Calculated properties

r2SCAN predicts that Ti2GaSi3 (space group Amm2) has a bulk modulus of 134 GPa.